| Crystal | Symmetry | Case | Theory | Remark | Result |
|---|---|---|---|---|---|
| In6PAs2Sb3 | Cm, #8 | neutral As self-interstitial, pure-element reservoirs, 24-atom supercell | r2SCAN+D3(BJ) | - | formation energy 2.22 eV |
| Ni-Cu-Sn compound NiCuSn4 | P4/mmm, #123 | Al on the Sn site, site fraction 1/16 | DFT (r2SCAN) | - | ΔE_sub -0.41 eV |
| tin mercury selenide Sn5HgSe6 | C2/m, #12 | neutral Sn-site vacancy (site 1 of 3), pure-element reservoirs, 36-atom supercell | DFT-PBEsol | - | formation energy 0.65 eV |
| Ta-Rh-Co-Zn compound TaRhCoZn | F-43m, #216 | - | PET-OMat-S (machine-learned potential) | - | E_form -0.36 eV/atom |
| La-Au-Ag-Ga compound La2Au4AgGa3 | C222, #21 | - | hybrid DFT (HSE06) | - | DOS within ~0.4 eV of E_F 0.469 states/eV per atom |
| Ti-Mo-Co compound Ti6MoCo5 | Immm, #71 | (001) facet, 12.6 Å slab | DFT-PBEsol | - | surface energy γ 2.17 J/m² |
| potassium silver vanadium oxide KAg2VO4 | I-42m, #121 | (100) facet, 8.7 Å slab | DFT (LDA) | doubtful: it includes the strain energy of another functional's geometry | surface energy γ 0.52 J/m² |
| hafnium nickel arsenide Hf2NiAs | P2_1/m, #11 | - | r2SCAN+rVV10 | - | DOS within ~0.4 eV of E_F 0.585 states/eV per atom |
| potassium cadmium arsenide KCd4As3 | R-3m, #166 | neutral As on the Cd site (4-fold site), pure-element reservoirs, 32-atom supercell | DFT (r2SCAN) | - | formation energy 1.66 eV |
| Pb3CdSe3Te | R3m, #160 | - | TASK | - | calculated width of the largest electronic gap close to E_F 1.474 eV; calculated E_LUMO − E_HOMO 1.474 eV |
| Au-Ag-Cu-Sn compound Au4AgCu2Sn5 | P3m1, #156 | neutral Ag on the Sn site (site 5 of 5), 36-site supercell | r2SCAN+D3(BJ) | - | DOS within ~0.4 eV of E_F 0.348 states/eV per atom |
| SiAsS | - | neutral Si-site vacancy in a sheet, 36-site supercell | DFT (r2SCAN) | - | electron affinity χ 5.34 eV |
| PbSn3TeSe3 | Amm2, #38 | - | DFT-PBEsol | - | mean nearest-neighbour (NN) distance of selenium for a coordination number of 6 3.022 Å |
| AuAsTe | C2/m, #12 | (001) facet, 13.1 Å slab | DFT (r2SCAN) | - | surface energy γ 0.13 J/m² |
| Cu2FeGeSe4 | Fmm2, #42 | Zn on the Cu site, site fraction 1/8 | DFT-PBEsol | - | unit-cell parameter a 7.844 Å; lattice parameter b 7.860 Å; unit-cell parameter c 11.01 Å; average bond length at the dopant site (4 nearest neighbors) 2.438 Å; relative change in volume per atom 1.175 % |
| LiAuP2 | Cc | neutral Au vacancy, 32-atom cell | MGGAC | - | calculated width of the largest electronic gap close to E_F 0.611 eV; calculated E_LUMO − E_HOMO 0.000 eV |